crystal, symmetry, system, functional, remark, result
ZrScInAl, I4/mmm, -, TPSS, doubtful: it includes the strain energy of another functional's geometry, alloy formation enthalpy from the P4/mmm parent compounds Zr2InAl and Sc2InAl 20.33 meV/atom
CdAl4Sb4S, R3m, -, DFT (r2SCAN), -, lowest zone-centre optic mode frequency (negative when imaginary) 34.36 cm⁻¹
ordered CdSe0.5S0.25Te0.25, Cmmm, -, DFT (LDA), -, E_form -0.42 eV per atom
Ni3Al2Sn, P-3m1, -, DFT (LDA), -, cell volume per atom 12.6 Å³ per atom
Hf3VC4, Pm-3m, -, hybrid DFT (HSE06), -, VRH Poisson's ratio 0.192; polycrystalline longitudinal elastic wave velocity vl 6.798 km s⁻¹; aggregate shear-wave velocity VS 4.198 km s⁻¹; Debye characteristic temperature from elastic data 608.8 K
Na4BaBi2, R-3m, -, DFT (r2SCAN), without LO-TO splitting, top zone-centre optical mode 188 cm⁻¹
Y5AlN6, Cmmm, on the lattice of Sc5AlN6, hybrid DFT (HSE06), without LO-TO splitting, top zone-centre optical mode 757 cm⁻¹
ordered ScIn0.5Ga0.5O3, P-3m1, -, SG4, -, static relative permittivity 26.4
Hf2PbGeO8, Cmm2, at the lattice parameters of Hf2SnGeO8, hybrid DFT (HSE06), -, calculated band gap 3.32 eV
TiAs, P-6m2, -3% equibiaxial strain in (0001), DFT (LDA), -, total magnetic moment per atom 0.23 μ_B/atom
CaZnTeO5, C2/c, -, hybrid DFT (HSE06), -, cell volume per atom 13.1 Å³ per atom
AlBNP, P3m1, under uniaxial strain of -2% in the [1-100] direction, DFT-PBEsol, -, cell volume per atom 11.3 Å³ per atom